Crystal; Space group; Case; Theory; Result
Nb3Rh; Pm-3n; -0.5% uniaxial strain along [110]; hybrid DFT (HSE06); "average DOS within approximately ±0.2 eV of the Fermi level 0.388 states/eV per atom; E_strain 0.312 meV/atom; σ (uniaxial, tension positive) -1.194 GPa"
LaAu₂ZnGa₂; P3̄m1; -; r2SCAN+D3(BJ); "average DOS within approximately ±0.2 eV of the Fermi level 0.433 states/eV per atom; polarization-averaged intraband plasma energy 5.108 eV; ω_p (basal plane) 5.551 eV; Drude ħω_p (c-axis component) 4.077 eV; direction-averaged ρλ 13.01 10⁻¹⁶ Ω m²; ρ_0λ within the basal plane 11.65 10⁻¹⁶ Ω m²"
Ta₂AuGa; Cmm2; -; TM; "average DOS within approximately ±0.2 eV of the Fermi level 0.495 states/eV per atom; mean Fermi velocity ⟨v_F⟩ 4.208 10⁵ m/s"
Ag3H2F; Immm; at 1.5 GPa; DFT (PBEsol); average DOS within approximately ±0.2 eV of the Fermi level 0.092 states/eV per atom
TaPtCoAl; P4mm; -; DFT (r2SCAN); "average DOS within approximately ±0.2 eV of the Fermi level 0.476 states/eV per atom; mean Fermi velocity ⟨v_F⟩ 3.774 10⁵ m/s; polarization-averaged intraband plasma energy 4.591 eV; ω_p (basal plane) 4.767 eV; Drude ħω_p (c-axis component) 4.216 eV; direction-averaged ρλ 13.63 10⁻¹⁶ Ω m²"
Nb₂GaAl₃; R3̄m; -; DFT (LDA); average DOS within approximately ±0.2 eV of the Fermi level 0.596 states/eV per atom
WNi₃Zn₂; P4/mmm; -; DFT (PBEsol); "average DOS within approximately ±0.2 eV of the Fermi level 0.529 states/eV per atom; Voigt–Reuss–Hill shear modulus 93.65 GPa; Hill-averaged Young's modulus 243.2 GPa; C11 353.9 GPa; C12 113.2 GPa; C13 162.8 GPa"
Ru₂TiMoSi₄; Pm; -; DFT (PBEsol); "average DOS within approximately ±0.2 eV of the Fermi level 0.662 states/eV per atom; Voigt–Reuss–Hill shear modulus 79.54 GPa; Hill-averaged Young's modulus 211.5 GPa; Poisson's ratio ν_H in the Hill approximation 0.330; longitudinal sound speed in the polycrystalline material 6.671 km/s; polycrystalline shear wave velocity 3.364 km/s"
Mn₂CoSn; F4̄3m; -; DFT (LDA); "average DOS within approximately ±0.2 eV of the Fermi level 1.043 states/eV per atom; mean Fermi velocity ⟨v_F⟩ 1.032 10⁵ m/s; spin polarization ratio near the Fermi energy 88.61 %; highest spin moment of any atom 2.631 μB"
Nb₂V₂GeSi; P4mm; -; DFT (LDA); average DOS within approximately ±0.2 eV of the Fermi level 0.506 states/eV per atom
Ti2LiAl3; Cmmm; -; MS-B86bl; average DOS within approximately ±0.2 eV of the Fermi level 0.457 states/eV per atom
NbPt; P4/nmm; same cell size and shape as WPt; DFT (LDA); "average DOS within approximately ±0.2 eV of the Fermi level 0.581 states/eV per atom; mean Fermi velocity ⟨v_F⟩ 5.272 10⁵ m/s"